DFT results

## Zn3BeSe4 in P-4m2
r2SCAN+rVV10 results
E_f: -0.84 eV atom⁻¹

## Nd6Ge2RuS14 in P3, no. 143
r2SCAN results
V/N: 22.5 Å³ per atom

## CsRb2SeF in Pna21, no. 33
r2SCAN results
V/N: 33.9 Å³ per atom

## Si9O2N6 in P21, no. 4
HSE06 results
computed min. direct gap: 3.06 eV

## Sc4B2N3 in P-3m1
r2SCAN results
magnetic moment per atom: 0.00 μ_B/atom

## NaZn4Ga in P-6m2
r2SCAN+rVV10 results
density: 5.78 g/cm³
energy above the lowest-energy combination of other phases: 84 meV/atom
E_coh: 1.85 eV atom⁻¹
total density of states (TDOS) at E_F: 0.30 per eV per atom

## In2SnO5 in Pnma, no. 62
r2SCAN results
magnetic moment per atom: 0.00 μ_B/atom

## In4Hf9N6 in P-6m2, no. 187
r2SCAN results
E_f: -1.31 eV atom⁻¹

## Ca15Mg6Sb4As2S12 in P3, (10-10) surface
r2SCAN+rVV10 results
remark: perhaps lowered by a distortion
surface formation energy: 0.79 J/m²

## CuAu-ordered Ga0.5Al0.5As(112)
r2SCAN results
adsorption energy of the undissociated NH3 molecule with the r²SCAN meta-GGA: -1.58 eV

## CdZn2BeTe4 in I-4, interstitial H
r2SCAN+rVV10, against HSE06's band edges results
deepest defect level measured from the nearest band edge: 0.83 eV
donor transition level below the conduction band minimum: 1.65 eV
acceptor charge transition level referenced to the VBM: 0.83 eV
ΔE_form(H_i, q = +1) at the VBM: 1.29 eV

## Au7Zn(001) in I4/mmm, no. 139, slab: large
r2SCAN results
E_ads(O) from r2SCAN: 2.20 eV